First-principles data

compound	system	theory	remark	Ga 2p XPS binding energy shift vs. the mean over Ga atoms in the defect-free film [eV]
amorphous-phase InGaZnO4	Ga atom (with a share of the trapped electrons; neighbours O at 1.84, 1.88 and 1.98 Å; nearest metal In at 2.65 Å; 2.17 Å from the defect) at an O vacancy holding one H (charge -1; as H on metal; the missing O was bonded to 3 In and 1 Ga; nearest metals Ga at 2.0 Å, Ga at 2.2 Å, In at 2.3 Å, In at 2.3 Å and In at 2.9 Å)	r2SCAN ΔSCF	not checked against measurements; a learned potential made the glass; metals trap two of the electrons, and in HSE06 such forms are almost never as stable as charge +1; includes a lasting rearrangement of the glass; without the cell's charged background, about 0.2 eV higher per unit of positive charge	-0.01
amorphous-phase Ga2O3	Ga atom (neighbours O at 1.82, 1.89, 1.90, 2.04 and 2.16 Å; nearest metal Ga at 3.03 Å; 2.69 Å from the defect) at interstitial H (charge +1; as a hydroxyl; nearest metals Ga at 2.4 Å, Ga at 2.5 Å, Ga at 2.7 Å, Ga at 3.1 Å and Ga at 3.3 Å)	HSE06 ΔSCF on r2SCAN geometries	not checked against measurements; a learned potential made the glass; includes a lasting rearrangement of the glass; without the cell's charged background, about 0.2 eV higher per unit of positive charge	-0.16